Calculated properties

thermal ALD of NiAl on Al/Ni-terminated NiAl(110) from Ni(dmap)2, then AlH(CH3)2, doses: 10 Pa for 2 s then 100 Pa for 10 s, with 5 s purges, dmap: 1-dimethylamino-2-propoxide | a mean-field microkinetic model on rev-vdW-DF2 (worse than guessing on published processes) (remark: this model missed its lab check; growth from the precursor alone may be false; the model has no sink for the precursor's carbon, so any that stays limits growth; saturation is unsure, as dense layers rebuild the surface; unlimited, CVD-like growth from an endless supply of gas, off the film's composition, with solid C favoured; the co-reactant alone keeps depositing its own metal) | net Al growth per cycle (300 °C): 19 atoms/nm² | net Ni growth per cycle (300 °C): 0.45 atoms/nm²
thermal ALD of Ni2Al3 on Al-terminated Ni2Al3(10-11) from Ni(EtCp)2, then Al(CH3)2Cl, then H2, doses: 10 Pa for 2 s then 100 Pa for 10 s then 100 Pa for 10 s, with 5 s purges | a mean-field microkinetic model on rev-vdW-DF2 (worse than guessing on published processes) (remark: this model missed its lab check; the model has no sink for the precursor's carbon, so any that stays limits growth; no growth of Ni2Al3, with solid C favoured; that may be false, as this functional puts deposition too far uphill) | net Al growth per cycle (100 °C): 0.00 atoms/nm² | net Ni growth per cycle (100 °C): 0.00 atoms/nm² | net Al growth per cycle (200 °C): 0.00 atoms/nm² | net Ni growth per cycle (200 °C): 0.00 atoms/nm² | net Al growth per cycle (300 °C): 0.00 atoms/nm² | net Ni growth per cycle (300 °C): 0.00 atoms/nm²
thermal ALD of CuAl on Al/Cu-terminated η2-CuAl(001) (axes b < c < a) from [CuI]3, then Al(C2H5)3, doses: 10 Pa for 2 s then 100 Pa for 10 s, with 5 s purges | a mean-field microkinetic model on r²SCAN+rVV10//rev-vdW-DF2 (worse than guessing on published processes) (remark: this model missed its lab check; growth may be false or begin too cold, as the functionals may put it too far downhill; growth from the precursor alone may be false; unlimited, CVD-like growth from an endless supply of gas, off the film's composition, with solid C favoured) | net Al growth per cycle (200 °C): 1.0 atoms/nm² | net Cu growth per cycle (200 °C): 45 atoms/nm²
thermal ALD of ZrAl3 on the Al-terminated ZrAl3(110) surface of the D0₂₃ structure, with ZrBr4, AlCl3 and H2 as first, second and third reactants, doses: 10 Pa for 2 s then 100 Pa for 10 s then 100 Pa for 10 s, with 5 s purges | a mean-field microkinetic model on RPBE//rev-vdW-DF2 (worse than guessing on published processes) (remark: this model missed its lab check; no growth of ZrAl3; that may be false, as this functional puts deposition too far uphill; not yet steady) | net Al growth per cycle (100 °C): 0.00 atoms/nm² | net Zr growth per cycle (100 °C): 0.00 atoms/nm²